Computed values

rev-vdW-DF2 gives cyclo[C(CCH)CCHCHCH] on Rh(211) + 15.0 O/nm² (1.07 nm² cell) (remark: the surface itself rearranges; the search may have missed a lower arrangement of the layer) a shortest C-Rh distance (adsorbate C, surface Rh) of 2.00 Å and a longest carbon-carbon bond length in the adsorbate of 1.50 Å.